Calculated properties

diffusion of Ni along the Σ9 (221)[1$\bar{1}$0] symmetric tilt grain boundary of fcc Ag by r²SCAN (remark: this method missed its lab check; may depend on the cell's width) -> E$_{seg}$ relative to the most stable bulk Ag site (negative = bound) -0.05 eV